Calculated properties

## cation-codoped polar orthorhombic HfO2 containing La (9.38% of cation sites) and V (9.38% of cation sites), fully relaxed at zero stress, one Hf26La3V3O64 special quasirandom structure, uniform switching path that exchanges the polar and spacer layers
HSE06 on r2SCAN+rVV10 geometries results
remark: the polar phase is strongly distorted
calculated E_gap (at the transition state): 3.64 eV

## cubic indium oxide, Ir on the In site, on In bonded to 6 O at 2.18 Å on average, magnetization 1 μB per cell at charge +1 and 0 μB per cell at charge 0
HISS results
remark: the host also self-traps holes; such values missed their lab check
vertical emission energy for radiative capture of a hole by the defect in charge state 0: 1.76 eV
E_opt (vertical), hole photoionization to the valence band from charge +1: 3.37 eV

## wurtzite gallium nitride (P63mc, no. 186), Li on the Ga site next to Mn on the Ga site, charge 0, Cs symmetry, local vibrational mode: the highest of 7, mostly of atoms other than the defect's Li
RPBE at r2SCAN's lattice results
harm. freq.: 781 1/cm

## aqueous cleavage of the Sn-O bond of Sn(OH)3-OIn(OH)2(H2O) (a cluster model of an oxide of In, Ga, Zn or Sn, such as IGZO or ITO) by HF with H3O⁺, microsolvated by 3 additional H2O, c(preassociated etchant) = 1 mol/L, entering ligand first adds to the metal center
ωB97M-V/C-PCM//B3LYP-D4 results
remark: this method missed its lab check; includes the metal's uptake of water; the metal may hold too few waters; forms with a further bridge, which can be much lower, were left out
ΔG of the first intermediate (bond unbroken, new non-aqua ligand on the metal) vs. separated reactants at 25 °C: -193.2 kJ/mol
relative Gibbs energy ΔG of INT2 (bond uncleaved, incoming non-water group bound to the metal, 25 °C, separated reactants as zero): -140.3 kJ/mol
G(TS3, Sn-O breaking) − ΣG(isolated reactants) at 25 °C: -146.1 kJ/mol
Gibbs free energy change from the separated reactants to the product complex at 25 °C: -181.4 kJ/mol

## aluminum antimonide (F-43m, no. 216), Sb primary knock-on atom (PKA), single 14.3 eV recoil along [0.32 -0.48 1] in a 144-atom cell at 0 K, 4-fold Al coordination, launched 26° from the vector to a bonded neighbour, initial line of flight passing 1.2 Å from the Al atom 2.4 Å ahead
r2SCAN molecular dynamics results
final N_vac(Al): 1
final N_vac(Sb): 0.00
final count of defect atoms (interstitials + shifted atoms + antisites): 1
like-atom replacement count: 0.00
final PKA distance d_final from its starting site: 0.3 Å

## clean InN(0001)-(2×2) with In adatoms, reaction NH3(g) → NH2* + H* (dissociative adsorption; NH2 goes to the In rest atom and H to the In adatom) at an adatom and the nearest rest atom (bare In and bare In), surface supercell of 1.30 nm²
rev-vdW-DF2//r2SCAN+rVV10 results
remark: not checked against measurements; its electronic state is in doubt
adsorption energy before reaction (negative if bound): -1.17 eV

## dissociation of adsorbed NiCl2 into adsorbed NiCl and Cl on Al/Ni-terminated NiAl(110) at a preadsorbed Ni coverage of 22.4 nm⁻², A = 0.94 nm²
RPBE//rev-vdW-DF2 results
remark: this method puts whole depositions too far uphill; the surface itself rearranges; the layer rearranges into a higher form than its reference, and a lower one may exist; an adsorbed state may be short-lived; the layer rearranges into a lower form than its reference
ΔE of reaction with adsorbates at infinite separation: -0.64 eV

## pristine Pt(111), O atom (in CO; bonded to C) of reacted Mo(CO)6 (split into C5MoO5 (on Pt) and CO (on Pt)), adsorbed at a surface density of 0.94 × 10¹⁴ per cm²
PBEsol ΔSCF on r2SCAN+rVV10 geometries results
remark: its lab check passed, but had no case like this; other products may be lower
O 1s BE (vs. E_F, one-point calibration to experiment): 532.56 eV